formula & symmetry & system & functional & remark & result \\
\hline
bare Pt(111) slab & - & O atom (bonded to C; O-C 1.17 Å; one of 3 alike) of intact adsorbed Mo(CO)6, adsorbed at an areal density of 0.94/nm² & RPBE ΔSCF on r2SCAN+rVV10 geometries & not checked against measurements; at best metastable, as a reacted form is lower & O 1s XPS chemical shift (work function of the adsorbate-free surface added) from O bound to C in gas-phase molybdenum hexacarbonyl -2.75 eV \\
wurtzite GaN & P6$_3$mc, #186 & O replacing N next to Li replacing Ga, charge 0, spin 1/2, about Cs symmetry, nucleus: Ga with 4 N at 1.94 to 1.95 Å, 4.38 Å from the atom with the most spin, mean of 2 alike & HSE06 & the isotropic part lacks core polarization & ⁶⁹Ga isotropic hyperfine coupling -7.23 MHz; ⁶⁹Ga anisotropic hyperfine parameter b (A∥ = a + 2b) 0.81 MHz \\
O-substituted restructured clean β-Si$_3$N$_4$(0001) (2 N → 3 O, 1.3 per nm²) & - & reaction 2 N(surface) + 3 H2O(g) → 3 O(surface) + 2 NH3(g), A = 1.50 nm² per surface cell & HSE06//r2SCAN+rVV10 & not checked against measurements; a rebuilt layer, which a real surface needn't reach; its edge-sharing tetrahedra may be unusually reactive & ΔE$_r$ averaged over coverage from 0 to this value -5.83 eV; avg. reaction energy, initial coverage 0.7 nm⁻², final coverage as stated -6.78 eV \\
Sb(N(CH$_3$)$_2$)3 + Si$_2$H$_6$ → Sb(N(CH$_3$)$_2$)2(SiH$_3$) + SiH$_3$N(CH$_3$)$_2$ (silylation, gas phase) & - & - & PBE0-D3(BJ)//ωB97X-D3(BJ) & not checked against measurements & Δ$_r$H(298 K) -43.5 kJ/mol \\
H adsorbed on clean ZrN(100), coverage 1.2 nm⁻² & - & A = 0.84 nm² per surface cell & r2SCAN+rVV10 & - & mean Bader charge before modification of surface Zr bonded to 1 H of the added atoms 2.00 e; mean QTAIM (Bader) atomic charge of surface Zr in the modified surface, 1 added H attached 2.16 e; starting mean length of the surviving Zr–N back bonds at surface Zr to which 1 added H will be bonded 2.267 Å; mean d(Zr–N) of intact back bonds, post-modification, surface Zr with 1 added H 2.316 Å \\
clean monoclinic HfO$_2$(001) & - & ordered monolayer of the carboxylic acid C7HF5O2 (R-COOH → RCOO* + H*, R = pentafluorophenyl, H* on a surface anion), Γ = 3.79 molecules nm⁻², 2/cell & rev-vdW-DF2 & this kind of calculation missed its lab check; such tilts were far too large; includes a rearrangement of the surface & avg. tail tilt vs. surface normal 29 ° \\
ZnInGaO$_4$ & R3m, #160 & W replacing In, ordered configuration, +2 charge state, spin moment 1 μ$_B$, carrier scattering excluded, defect density 1e20 cm⁻³ & PBEsol (partly with r2SCAN force constants) + T-matrix and Boltzmann transport & the same calculation in r2SCAN missed its lab check on dopants that give free carriers; leaves out scattering by the defect's spin or reorientation; the change in the bonds probably reaches beyond the atoms calculated; the real, disordered material conducts heat much less well; sensitive to a small gap between the defect's levels & average mass-only phonon-defect scattering rate at 0.5 THz 0.0065 ns⁻¹; average mass-only phonon-defect scattering rate at 1 THz 0.12 ns⁻¹; average mass-only phonon-defect scattering rate at 1.5 THz 0.79 ns⁻¹; average mass-only phonon-defect scattering rate at 2 THz 10 ns⁻¹; average mass-only phonon-defect scattering rate at 3 THz 15 ns⁻¹; average mass-only phonon-defect scattering rate at 4 THz 21 ns⁻¹ \\
theta-Al$_2$O$_3$ & - & Al monovacancy next to N replacing O, charge +1, spin 1/2, on the Al site with 4 O at a mean 1.77 Å and the O site with 3 Al at a mean 1.83 Å, about C1 symmetry, nucleus: Al with 6 O at 1.83 to 2.00 Å, 2.7 Å from the atom with the most spin & DD-PBE0 on HSE06 geometries & - & ²⁷Al quadrupolar coupling constant 3.93 MHz; local spin population from Voronoi analysis 0.014 electrons \\
Ti-doped polar orthorhombic Hf$_{0.5}$Zr$_{0.5}$O$_2$ (Pca2₁) with Ti on 12.5% of cation sites & - & biaxially strained (0%) (001) film, single Hf$_{14}$Zr$_{14}$Ti$_4$O$_{64}$ SQS, coherent polarization reversal, O-crossing path through Pbcm (cation planes traversed) & r²SCAN & not checked against measurements & polarization switching barrier 138.6 meV per formula unit; energy of the switched state referenced to the as-built state, dopants staying on the same sites 1.7 meV per formula unit; c-axis spontaneous polarization, half the polarization change on switching 73.9 μC/cm2 \\
Ta$_3$N$_5$ & Cmcm, #63 & K replacing Ta, occupying 8f with 6 N neighbours at an average 2.09 Å & r²SCAN & - & N$_{unpaired}$ (q = +4) 0.0; N$_{unpaired}$ (q = +3) 1; N$_{unpaired}$ (q = +2) 0.0; N$_{unpaired}$ (q = -2) 0.0; local magnetic moment on the K atom in charge state +3, within its PAW sphere 0.00 Bohr magnetons \\
SiO$_2$ & - & primary knock-on silicon atom, α-quartz phase, one run, 35.7 eV primary knock-on atom with 4 bonds to O, 180 atoms, T = 0 K, initial velocity along [-0.06 -0.94 1 0.29] at 48° to one of its bond vectors, aimed 1.2 Å off the O atom 1.1 Å ahead & r2SCAN molecular dynamics & - & distance between the recoiling atom and its original site 37.63 fs into the recoil 3.71 Å; distance between the recoiling atom and its original site 55.69 fs into the recoil 4.39 Å; distance between the recoiling atom and its original site 81.59 fs into the recoil 5.03 Å; distance between the recoiling atom and its original site 122.85 fs into the recoil 5.27 Å; distance between the recoiling atom and its original site 186.17 fs into the recoil 4.07 Å; distance between the recoiling atom and its original site 275.55 fs into the recoil 3.11 Å \\
otherwise H-covered Si(001)-2×1 & - & reaction B(C2H5)2* → BH(C2H5)* + C2H4(g) (β-hydride elimination; the group's β H atom goes to the B atom that bore the alkyl) at the two atoms of one dimer (Si-B(C2H5)2 and Si-H), 2.36 nm² cell & HSE06-D3(BJ)//r2SCAN+rVV10 & not checked against measurements & E(separated products) − E(initial state) 1.77 eV \\
CoCp(CO)2 adsorbed on bare MgO(100) & - & molecular adsorbate, areal density 0.71 nm⁻² & rev-vdW-DF2//r2SCAN+rVV10 & not checked against measurements & E$_{slab}$+ads − E$_{slab}$ − E$_{ads}$,free -0.57 eV \\
interstitial F in amorphous In-Zn oxide (In:Zn = 5:1) & - & charge -1, as a fluoride ion, with F bonded to In at 2.16 Å, In at 2.24 Å, In at 2.27 Å & r²SCAN & a learned potential made the glass & highest harmonic LVM wavenumber of the defect in a rigid host 433 1/cm; AIM charge q(F) of that atom -0.81 e \\
Pd$_2$Si & P-62m, #189 & Nb diffusing interstitially & optB86b-vdW on r2SCAN geometries & not checked against measurements; a lower, disordered structure isn't counted & E$_m$ along [001] 2.33 eV; migration barrier in all three dimensions 3.24 eV; highest saddle-point energy along the Nb diffusion path relative to bulk Nb 3.71 eV \\
transition state of the gas-phase oxygen transfer Ir(CH$_2$CHCH$_2$)(CO)$_3$ + N$_2$O → IrO(CH$_2$CHCH$_2$)(CO)$_3$ + N$_2$ & - & singlet pathway, elementary step 1 of 2 & ωB97X-D3(BJ) & - & modulus of the imaginary frequency ω‡ 778 1/cm; Hirshfeld charge of the first reactant fragment 0.20 e \\
Ga atom inserted into amorphous Ru$_{50}$Zr$_{50}$ & - & relaxation started from the biggest holes in the network, averaged over sites & RPBE on r2SCAN geometries & the same calculation in r2SCAN missed its lab check; a learned potential made the glass; single hops understate the barrier to diffusion & lowest hopping barrier (single jump) 1.04 eV \\
amorphous indium-gallium oxide (1:5 In:Ga) & - & O atom (bonded to 3 Ga at 1.82 to 1.96 Å), quenched, defect-free, sample ID 8 & LAK on r2SCAN geometries & such values missed their lab check; a learned potential made the glass & ¹⁷O quadrupolar coupling constant C_Q 5.85 MHz \\
ordered GeSe$_{0.25}$S$_{0.75}$ & P-1, #2 & Pt replacing Ge, ordered alloy, Wyckoff position 2i with 2 S and 1 Se neighbors at an average distance of 2.48 Å & DD-RSH-CAM & a further charge may be stable & lowest stable charge state -2 e \\
In$_2$O$_3$ (amorphous) & - & In atom (bonded to 6 O; 3.95 Å from the defect) at an O vacancy (charge 0; the missing O was bonded to 4 In; nearest metals In at 1.9 Å, In at 2.0 Å, In at 2.4 Å, In at 2.5 Å and In at 3.6 Å) & r²SCAN & not checked against measurements; a learned potential made the glass; it may ionize in a larger cell; with the core hole its sign may differ & In 1s binding energy shift without final-state effects, relative to the In average in the defect-free film -0.59 eV; In 1s binding energy shift without final-state effects, relative to the same atom in the absence of the defect 0.14 eV \\
organosilicate glass (SiCOH) with CH2 as a quarter of its bridges (modelled as Si32C16O48H32) & - & reaction Si-C + CH3OH → Si-OCH3 + H-C of one molecule with one Si-C bond, at one 1.85 Å bond picked as typical, with the attacked Si bonded to 2 O and 2 C, and the leaving C to 2 H and 2 Si at angles of 109°, 109° and 110° to the bond & r2SCAN+rVV10 & this method missed its lab check on reaction energies; the glass is a bond-switching model & reaction free energy ΔG (T = 25 °C, p = 1 bar for each gas) 0.70 eV; reaction free energy ΔG (T = 400 °C, p = 1 bar for each gas) 1.39 eV; reaction free energy ΔG (T = 900 °C, p = 1 bar for each gas) 2.27 eV \\
amorphous phase of In-Ga-Zn-O with 3:1:1 cation stoichiometry & - & O atom (neighbours In at 2.03 Å (which has 5 O), In at 2.04 Å (5 O), In at 2.16 Å (6 O); 3.88 Å from the defect) at an O vacancy (charge 0; the missing O was bonded to 1 In and 2 Ga; nearest metals In at 1.4 Å, Ga at 1.8 Å, Ga at 2.3 Å, In at 3.5 Å and In at 3.5 Å) & LAK ΔSCF on r2SCAN geometries & not checked against measurements; a learned potential made the glass; it may ionize in a larger cell & XPS chemical shift ΔE$_b$ of the O 1s level relative to its mean in the defect-free film -0.63 eV \\
OsAl & Pm-3m, #221 & K diffusion by exchange with a vacancy, on the Os sublattice, in a pair with one Os vacancy & PBEsol on r2SCAN geometries & not checked against measurements; an upper bound; activation energies built on it missed their lab check & migration barrier in all three dimensions 3.22 eV; highest saddle-point energy for solute jumps, relative to the most stable solute–vacancy pair 0.34 eV \\
gaseous Mg(NH2)2 & - & name: diamidomagnesium & binary-encounter-Bethe (BEB) theory on G0W0 levels//ωB97X-D3(BJ) & not checked against measurements & electron energy at the ionization cross section maximum 68 eV \\
CoAl & Pm-3m & in shear on (110) along [1-11], other stresses relaxed & RPBE & - & true shear stress τ at γ = 21% 11.3 GPa; true shear stress τ at γ = 24.5% 11.8 GPa; true shear stress τ at γ = 28% 12.3 GPa; true shear stress τ at γ = 31.5% 12.4 GPa; true shear stress τ at γ = 35% 12.1 GPa; true shear stress τ at γ = 38.5% 11.6 GPa \\
Si$_2$CN$_4$ & Aea2, #41 & Re replacing Si & DD-RSH-CAM & a charge may not be stable; the carriers may be the host's own & maximum stable charge state 3 e \\
Pt on Si's site near the interface of SiO2 on Si(001) (model 3) & - & 3.4 Å into the Si from interface 1 & r²SCAN & one site in one model; shallow levels aren't counted & charge state of lowest formation energy with E$_F$ at the silicon valence band edge 0.00 e; stable charge state at the Si CBM -1 e \\
interstitial H near the Si(111)/Si$_3$N$_4$ interface & - & z = 1.3 Å into a-Si$_3$N$_4$ (z = 0 at interface 2), nearest bonded atoms 1 N at q = +1 and 1 N at q = -1 & HSE06 & one site in one model; its rebonding leaves an atom further out short of a bond; the H stays a proton, with its electrons on the stack's own atoms; this method missed its lab check & isotropic Si-29 hyperfine coupling constant of the atom with the largest spin density, charge state 0 -989.9 MHz \\
amorphous In-Ga-Zn oxide (In:Ga:Zn = 1:2:1) & - & Ga atom (bonded to 4 O; 3.65 Å from the defect) at an O vacancy holding one H (charge -1; as H on metal; the missing O was bonded to 2 In and 1 Ga; nearest metals Zn at 1.6 Å, Ga at 1.7 Å, In at 2.3 Å, In at 2.5 Å and In at 3.7 Å) & r²SCAN & not checked against measurements; a learned potential made the glass; metals trap two of the electrons, and in HSE06 such forms are almost never as stable as charge +1; without the cell's charged background, about 0.2 eV higher per unit of positive charge; with the core hole its sign may differ & Ga 1s binding energy shift without final-state effects, relative to the Ga average in the defect-free film -0.47 eV; Ga 1s binding energy shift without final-state effects, relative to the same atom in the absence of the defect -0.16 eV \\
lone Au adatom at a square-microfaceted A step on Ag(111) & - & - & r2SCAN+rVV10 & - & E(step foot) − E(terrace) -0.660 eV \\
Si$_2$Cl$_6$ adsorbate on tetragonal MoSi$_2$(112) (Si termination) precovered with N(CH$_3$)$_2$ at 3.2 nm⁻² & - & lateral cell area: 1.24 nm² & RPBE//rev-vdW-DF2 & the same calculation in rev-vdW-DF2 missed its lab check on clean surfaces & chemisorption or physisorption energy (negative if bound) 0.33 eV; ΔE$_{ads}$ relative to the clean surface (positive = weaker adsorption) -0.05 eV \\
reaction Al(CH3CH(CH2)CH3)3Cl* + Cu* → Al(CH3CH(CH2)CH3)2Cl* + Cu(CH3CH(CH2)CH3)* on Al/Cu-terminated θ-CuAl2(101) & - & - & harmonic transition-state theory on rev-vdW-DF2 & this method missed its lab check on barriers; only an estimate, as no saddle converged & log10(k$_f$/s⁻¹) at 200 °C, per site at unit coverages 7.3; log10(k$_f$/s⁻¹) at 300 °C, per site at unit coverages 8.3; log10(k$_f$/s⁻¹) at 400 °C, per site at unit coverages 9.1 \\